Computed values

[mBEEF] Ra2ZrO4 in I4/mmm, neutral Zr vacancy, 35-atom cell, from the pure elements (remark: doubtful: it includes the strain energy of another functional's geometry): E_form = 15.50 eV